Calculated properties

Task: estimate the PBEsol at r2SCAN's lattice result for the H–vacancy complex (H(i)–V(Al)) in zinc-blende aluminum arsenide (trigonal C_3v center, charge q = 0) (remark: the ground state's spin is unsure).
Answer: d(H–As) at the defect (64-atom host supercell, 1 k-point) 1.538 Å